Q: What does r²SCAN+D4 give for 3R-TaSe2 (space group R3m)?
A: The sliding barrier ΔE_slide is 1.30 meV/Å² and the sliding barrier ΔE_slide (larger value if there are two inequivalent gaps) is 1.30 meV/Å².

Task: estimate the r²SCAN+rVV10 result for K₅In(CN₂)₃ (space group P1).
Answer: E_form -0.50 eV per atom

Task: estimate the optB86b-vdW result for CsMgAs (space group P4/nmm).
Answer: E_form -0.75 eV per atom

Task: estimate the HSE result for tetragonal boropollucite CsSi₂BO₆.
Answer: computed E_g 7.17 eV

Task: estimate the band alignment in G0W0 (on r²SCAN's bands) result for LiTlBa₂Mg₄Cr₂O₈(PO₄)₄ (0001) (space group R3).
Answer: G0W0 ionization potential 10.64 eV and G0W0 electron affinity of the most stable surface 5.47 eV

Q: What does r²SCAN give for HfWC₂ (space group I4₁/amd)?
A: The volume per atom is 11.2 Å^3/atom.

Q: What does HSE give for CaMgMo₂O₈ (space group C2/m)?
A: The E_form is -2.42 eV per atom.

Task: estimate the r²SCAN result for Mn₂Co₃Pt₇ (0001) (space group P3̄m1) (slab: large).
Answer: oxygen adsorption energy calculated with the r²SCAN functional 1.31 eV

Task: estimate the r²SCAN result for Hf₂BAsO₈ (space group C2).
Answer: volume per atom 9.3 Å^3/atom

Task: estimate the r²SCAN+rVV10 result for Tl₄TiO₄ (312) (space group I4̄) (remark: perhaps lowered by a distortion).
Answer: surface energy σ 0.42 J/m²

Q: What does derived from HSE06, and from the study of doping limits (r²SCAN, against HSE06's band edges) give for AgAl9P4Se8 (space group C2)?
A: The doping-limit window width is 0.76 eV.

Q: What does r²SCAN give for Rb6Ta5V5O28 (space group Pm)?
A: The G is 51 GPa and the tensile modulus is 128 GPa.

Q: What does HSE give for Ca₂Be₂As₂S (space group R3̄m)?
A: The computed E_g is 1.44 eV.

Q: What does optB86b-vdW give for AuInO2F2 (space group P2/m)?
A: The volume per atom is 14.8 Å^3/atom.

Q: What does r²SCAN give for RbSrCaNF2 (space group P3m1)?
A: The volume per atom is 18.5 Å^3/atom.

Q: What does B3LYP give for Pd3As (space group I-4)?
A: The computed E_g is 0.00 eV.

Q: What does r²SCAN give for La₂NpO₆ (space group Fddd)?
A: The total magnetic moment per atom is 0.00 μ_B/atom.

Q: What does HSE give for ordered Hf₀.₅Ti₀.₅O₂ (space group I4₁/a)?
A: The computed minimum direct band gap is 5.12 eV and the computed band gap including spin-orbit coupling is 4.97 eV.
As measured, Hf0.5Ti0.5O2 (orthorhombic, Pbcn) has an optical gap of 3.42 eV (film, annealed, indirect allowed transition, XPS Hf:Ti 0.38:0.62, optical absorption).

Q: What does an optimally tuned hybrid with spin-orbit coupling give for Ag₂CuPS₄ (space group I4̄2m)?
A: The computed E_g is 2.27 eV.

Q: What does r²SCAN give for PdBe (space group Pnma)?
A: The G is 86 GPa and the tensile modulus is 222 GPa.

Task: estimate the r²SCAN result for 312 MAX phase Hf₃SnC₂.
Answer: total magnetic moment per atom 0.00 μ_B/atom

Task: estimate the r²SCAN result for a neutral N vacancy in Ca2BeN2 (space group I4/mmm) (N-rich).
Answer: defect formation enthalpy ΔH_f 3.54 eV

Q: What does r²SCAN give for BeAl4B2O10 (space group P-1)?
A: The G is 169 GPa and the tensile modulus is 412 GPa.

Q: What does r²SCAN give for Zr6Co5Bi6 (space group Pmm2)?
A: The total magnetic moment per atom is 0.00 μ_B/atom.

Task: estimate the r²SCAN result for ZrGa4 (space group P4/mmm) (no spin).
Answer: E_form -0.38 eV per atom

Task: estimate the r²SCAN result for silver tetrathioarsenate (space group Pmn2₁).
Answer: compression modulus 47 GPa

Q: What does r²SCAN give for HfGa₂Al (112) (space group I4̄m2)?
A: The surface energy σ is 1.51 J/m².

Task: estimate the r²SCAN+rVV10 result for Te₄O₉ (space group R3̄).
Answer: E_form -1.12 eV per atom

Q: What does r²SCAN+rVV10 give for HgNiF6 (space group R-3)?
A: The volume per atom is 12.2 Å^3/atom.

Task: estimate the r²SCAN result for ordered Cs₀.₅Na₀.₅Sn₀.₂₅Si₂.₇₅As₂.₅P₀.₅ (space group Pm).
Answer: density ρ 3.31 g/cm3, energy above the lowest-energy combination of other phases 22 meV/atom and cohesive energy of the solid 3.64 eV per atom

Task: estimate the r²SCAN0 result for Li₂HfNb₆O₁₁ (space group P3̄m1).
Answer: volume per atom 12.0 Å^3/atom

Task: estimate the r²SCAN result for PtRhO₄ (201̄) (space group P2/m).
Answer: workfunction 6.28 eV